Computed values

[r²SCAN+rVV10] C₄H₃OsO₄P (Cc) (remark: doubtful): hole mass (harmonic mean over directions) = 6.839 m_e
[rev-vdW-DF2] Ti₃PtS₈ (R3̄m), at 1.5 GPa: volume = 18.7 Å³/atom
[TM] VFe₈ (I4/mmm) (remark: doubtful): calculated band gap = 0.00 eV
[PBE0@PBE] Ge₂N₂O (Cmc2₁), under uniaxial strain of +1% in the [010] direction: calculated smallest direct gap = 5.136 eV
[DFT-r2SCAN] Ti3Ni4Ge2Si2 (Immm), -2% biaxial strain in the (001) plane: lattice constant a = 3.656 Å, lattice constant b = 6.207 Å, lattice constant c = 12.45 Å, density = 6.819 g/cm³, mean distance to the nearest neighbour = 2.376 Å, shortest distance from Si to its first shell of neighbours = 2.253 Å
[DFT-PBEsol] SnAu₂SbBi₂ (Cm): volume = 26.9 Å³/atom
[GW (G₀W₀@PBE)] B2 RhIn, -0.5% (110) biaxial strain: density of states within about 0.2 eV of the Fermi level = 0.609 states/eV per atom, mean Fermi velocity = 3.700 10⁵ m/s
[SevenNet-0 (machine-learned potential)] LaRu2CP (Cmcm) (remark: without LO-TO splitting): highest zone-center phonon = 669 cm-1